## surface reaction IrF_ad → Ir_ad + F_ad on N/Ir(111) (N precoverage 3.9 atoms nm⁻²), slab area 1.03 × 10⁻¹⁴ cm² per cell
rev-vdW-DF2 results
remark: this method puts whole depositions too far uphill
reaction energy relative to isolated adsorbed species, without coadsorbate interactions: 1.09 eV

## Si0.5Ge0.5(100)-(2×1), with one F on each dimer atom, etch step (*Si)2SiF2 + F(g) → (*Si)SiF3 + *Si• (F• breaking the Si-Si back bond; once the site has reacted with 1 F2), initial-state d(Si–F) = 1.59, 1.59 Å, d(Si–Si) = 2.34, 2.35 Å, 1.22 nm² surface cell
r2SCAN+rVV10 results
remark: not checked against measurements; its electronic state is in doubt; one random arrangement of the alloy
ΔE from the separated reactants to the product: -4.04 eV

## reaction Ni(Me-amd)2* + H* → Ni(Me-amd)* + HMe-amd* on Al-terminated NiAl(100), HMe-amd: N,N'-dimethylacetamidine, Me-amd: N,N'-dimethylacetamidinate
r2SCAN+rVV10//rev-vdW-DF2 results
remark: this method puts whole depositions too far uphill
reaction energy relative to isolated adsorbed species, without coadsorbate interactions: -0.56 eV

## the reaction CH3CH(CH3)NCH* → CH3C(CH3)NCH* + H* on Ni/Si-terminated NiSi(010) (axes b < a < c)
optB88-vdW//rev-vdW-DF2 results
remark: not checked against measurements
reaction energy relative to isolated adsorbed species, without coadsorbate interactions: 0.15 eV

## hydroxylated monoclinic HfO2(-111) with 2.3 terminal and 2.3 bridging OH/nm², reaction O-H* + O-Ti(OiPr)3* → (O)2Ti(OiPr)2* + iPrOH (later ligand exchange; following O-H* + Ti(OiPr)4 → O-Ti(OiPr)3* + iPrOH; the grafted Ti is bonded to two O of the surface), slab model with a 1.31 nm² lateral cell
ωB97M-V//r2SCAN+rVV10 results
remark: not checked against measurements
reaction energy ΔEr to the isolated products: 3.03 eV
best-site reaction energy, products separated: 2.59 eV
ΔE_rxn (adsorbed products, before desorption): 1.52 eV
energy of desorption of the gaseous product: 1.51 eV

## the reaction CCCHO* → CCCO* + H* on Rh(100)
optB88-vdW//rev-vdW-DF2 results
remark: not checked against measurements
reaction energy relative to isolated adsorbed species, without coadsorbate interactions: 0.10 eV

## reaction of adsorbed Al(CH3)2Cl with adsorbed CuI to form adsorbed Al(CH3)2ClI and an adsorbed copper atom on Al/Cu-terminated θ-CuAl2(101)
rev-vdW-DF2 results
remark: this method puts whole depositions too far uphill
reaction energy relative to isolated adsorbed species, without coadsorbate interactions: 0.38 eV

## HCOOH* → COOH* + H* on Ru(10-15) with 2.4 Me-amd per nm², 1.69 nm² cell, Me-amd: N,N'-dimethylacetamidinate
rev-vdW-DF2 results
remark: not checked against measurements
reaction energy relative to isolated adsorbed species, without coadsorbate interactions: -1.02 eV

## Hf(NH3)F3(ad) → Hf(NH2)(HF)F2(ad) on HfN(100) (Hf/N-terminated)
RPBE//rev-vdW-DF2 results
remark: this method puts whole depositions too far uphill
reaction energy relative to isolated adsorbed species, without coadsorbate interactions: 1.62 eV

## OH-terminated α-cristobalite SiO2(101), 4.9 single SiOH/nm², reaction O-Ru(C5H5)* + H2O → O-Ru(OH)* + CpH (co-reactant's ligand exchange; following O-H* + RuCp2 → O-Ru(C5H5)* + CpH; the grafted Ru is bonded to one O and one OH of the surface), slab model with a 1.63 nm² lateral cell
HSE06-D3(BJ)//r2SCAN+rVV10 results
remark: not checked against measurements; the product has a lower form
energy of reaction between isolated reactants and isolated products: 2.34 eV
reaction energy ΔE, separated reactants → adsorbed products (before desorption): 0.23 eV
energy of desorption of the gaseous product: 2.11 eV

## the reaction Al(C2H5)3* + RuCl2(CO)3* → Al(C2H5)3Cl* + RuCl(CO)3* on Al/Ru-terminated RuAl(110)
optB88-vdW//rev-vdW-DF2 results
remark: this method puts whole depositions too far uphill; a bond is so stretched that an adsorbate may be little more than its pieces
reaction energy relative to isolated adsorbed species, without coadsorbate interactions: 0.15 eV

## reaction Ni(CH3CH(CH3)NCHCHNC(CH3)CH3)(iPr-dad)* → Ni(iPr-dad)* + CH3CH(CH3)NCHCHNC(CH3)CH3* on Ni(111), iPr-dad: 1,4-diisopropyl-1,4-diazabutadiene
rev-vdW-DF2 results
remark: this method puts whole depositions too far uphill; close to its periodic image, so may depend on the cell's size
reaction energy relative to isolated adsorbed species, without coadsorbate interactions: -0.05 eV

## Si(111):Br with one Br per top Si, etch step (*Si)3SiBr + Cl(g) → Si-Cl-Si, with the radical bridging the two atoms whose bond has parted (Cl• breaking the Si-Si back bond), periodic surface cell, 1.15 nm² in area
HSE06-D3(BJ)//r2SCAN+rVV10 results
remark: not checked against measurements; without the halogen atom's spin-orbit coupling
ΔE_rxn (separated reactants → product, most favourable site found): 0.46 eV

## clean (001) facet of m-WO3, etch step *OH + *OH → *O + H2O(g) (H2O forming from OH and a neighbouring OH; once the site has reacted with 2 HF), periodic surface cell, 1.08 nm² in area
r2SCAN+rVV10 results
remark: not checked against measurements; the initial surface may have a lower form
E_rxn to the isolated products: 1.96 eV
surface reaction energy before product desorption: -0.28 eV

## β-Si3N4(0001) with 6.0 OH and 6.0 NH per nm², etch step (*N)2(*NH)Si(OH) + HF(g) + NH3(g) → (*N)2(*NH)SiF + H2O(g) + NH3(g) (HF replacing OH, with NH3 as the proton's relay), 1.50 nm² cell
RPBE//r2SCAN+rVV10 results
remark: not checked against measurements; the surface is metastable, as it has a lower form
E(separated products) − E(separated reactants): -0.42 eV
energy of the adsorbed products relative to the separated reactants: -0.86 eV
total desorption energy of the two gaseous products: 0.44 eV

## dissociation of adsorbed AlHF into AlF* and H* on Al-terminated ZrAl3(110) (D0₂₃ structure)
r2SCAN+rVV10//rev-vdW-DF2 results
remark: this method puts whole depositions too far uphill
reaction energy relative to isolated adsorbed species, without coadsorbate interactions: 0.14 eV

## step SiCl2N(CH3)2* → N(CH3)2* + SiCl2* on the tetragonal polymorph of MoSi2, (110) facet, Mo/Si-terminated
rev-vdW-DF2 results
remark: not checked against measurements
reaction energy relative to isolated adsorbed species, without coadsorbate interactions: 0.39 eV

## H elimination from adsorbed cyclo[CH2CH2CH2CH2CH2] to adsorbed cyclo[CH2CH2CH2CH2CH] plus adsorbed H on the Si-terminated Mo5Si3(110) surface
RPBE//rev-vdW-DF2 results
remark: not checked against measurements
reaction energy relative to isolated adsorbed species, without coadsorbate interactions: -0.10 eV

## H-Ge(100) surface (2×1, 1 H on each dimer atom), etch step (*Ge)Ge(OH)3 + H2O(g) + NH3(g) → *GeH + Ge(OH)4(g) + NH3(g) (H2O breaking the last Ge-Ge back bond, with NH3 as the proton's relay; once the site has reacted with 2 H2O), simulation box with 1.28 nm² in-plane area
HSE06-D3(BJ)//r2SCAN+rVV10 results
remark: not checked against measurements; may include the relief of strain in an etched pit
E(separated products) − E(separated reactants): 0.39 eV
energy of the adsorbed products relative to the separated reactants: -0.31 eV
total desorption energy of the two gaseous products: 0.70 eV

## elementary step HF* → F* + H* over the Si-terminated (021) surface of ZrSi2 (cell axes c < a < b)
optB88-vdW//rev-vdW-DF2 results
remark: not checked against measurements
reaction energy relative to isolated adsorbed species, without coadsorbate interactions: -1.63 eV

## step in which adsorbed CH2CH2I and adsorbed O react to give adsorbed CH2ICH and adsorbed OH on W(110)
optB88-vdW//rev-vdW-DF2 results
remark: not checked against measurements
reaction energy relative to isolated adsorbed species, without coadsorbate interactions: 1.02 eV

## hydroxylated α-Al2O3(0001), with 15.3 bridging OH per nm², reaction O-H* + (O)2BCl* → (O)3B* + HCl (later ligand exchange; following O-H* + BCl3 → O-BCl2* + HCl and then O-H* + O-BCl2* → (O)2BCl* + HCl; the grafted B is bonded to two O and one OH of the surface), 1.37 nm² cell
HSE06-D3(BJ)//r2SCAN+rVV10 results
remark: not checked against measurements
reaction energy ΔEr to the isolated products: 0.43 eV
ΔE_rxn (adsorbed products, before desorption): -0.12 eV
energy of desorption of the gaseous product: 0.55 eV

## surface reaction CH3CCHCCH(ads) → CH2CCHCCH(ads) + H(ads) on ScSi(010) with mixed Sc/Si termination (c < a < b)
rev-vdW-DF2 results
remark: not checked against measurements
reaction energy relative to isolated adsorbed species, without coadsorbate interactions: 0.14 eV

## CH3CH2I(ads) → C2H5(ads) + I(ads) on Mo(110) at a CO precoverage of 10.7 nm⁻², slab area 1.12 × 10⁻¹⁴ cm² per cell
RPBE//rev-vdW-DF2 results
remark: not checked against measurements
reaction energy relative to isolated adsorbed species, without coadsorbate interactions: 0.39 eV

## SiCl3OC(CH3)(CHC(CH3)(O))(ads) → acac(ads) + SiCl3(ads) on CoSi2(110) (Co/Si-terminated), acac: acetylacetonate
r2SCAN+rVV10//rev-vdW-DF2 results
remark: not checked against measurements; a lower, chelated state may have been missed
reaction energy relative to isolated adsorbed species, without coadsorbate interactions: -0.52 eV

## MgF2(110), ligand transfer F* + GeCl4 → Cl* + GeFCl3, which hands Cl to a top Mg atom (originally bonded to 5 F), 1.58 nm² cell
rev-vdW-DF2//r2SCAN+rVV10 results
remark: not checked against measurements; the ligand ends on another atom
E_rxn, isolated reactants to isolated products: 0.53 eV

## otherwise H-covered 3C-SiC(001)-2×1, reaction H(g) + F* → HF(g) (abstraction by a radical) at a surface Si atom, next to an H-covered Si atom, in-plane cell area 1.52 nm²
RPBE//r2SCAN+rVV10 results
remark: not checked against measurements
energy of reaction between isolated reactants and isolated products: -0.04 eV

## elementary step SiFN(CH3)2* → N(CH3)2* + SiF* over Si/Ti-terminated C54-TiSi2(131) with lattice axes ordered a < b < c
optB88-vdW//rev-vdW-DF2 results
remark: not checked against measurements
reaction energy relative to isolated adsorbed species, without coadsorbate interactions: 0.33 eV

## reaction SiH3CH3* → SiH2CH3* + H* on Si-terminated IrSi(011) (axes b < a < c) precovered with 2.5 CH2CHCH2 per nm², slab area 1.57 × 10⁻¹⁴ cm² per cell
optB88-vdW//rev-vdW-DF2 results
remark: not checked against measurements
reaction energy relative to isolated adsorbed species, without coadsorbate interactions: -1.71 eV